First-principles data

| crystal | space group | case | theory | remark | Fermi contact hyperfine coupling a_iso of ¹⁷O [MHz] | A_dip(¹⁷O) (A∥ = A_iso + 2A_dip) [MHz] |
|---|---|---|---|---|---|---|
| monoclinic hafnium dioxide | #14 | substitutional silver impurity at the hafnium site (Ag_Hf), charge -2, spin 1/2, about C1 symmetry, nucleus: O with 2 Hf at 1.97 to 2.07 Å and 1 Ag at 2.07 Å, 2.07 Å from the atom with the most spin | r²SCAN on HSE06 geometries | in a test radical the isotropic part was over 25% off the all-electron value | -57.1 | -18.5 |